Simulation summary

clean monoclinic HfO2(-111) surface, Cl atom (in Cl3Ti; bonded to Ti, and to Hf of the surface) of the adsorbed product of the step TiCl3* → TiCl2* + Cl* (earlier: TiCl4 dissociates at its bond to Cl), coverage = 0.76/nm2; r2SCAN+rVV10 (remark: the product may have lower forms); interatomic distance between bonded Cl and Ti atoms: 2.29 Å; d(Cl–Hf_surf): 2.86 Å; height above the topmost non-hydrogen atom of the adsorbate-free surface: 1.4 Å